First-principles data

r2SCAN on an unrelaxed geometry taken from a crystal run on gaseous BiNi(thd)2(hfac)3, from the P21/c structure with 4 formula units per primitive unit cell, ordered representation of a disordered crystal finished: S = 0 state energy relative to S = 1 = 178 kJ/mol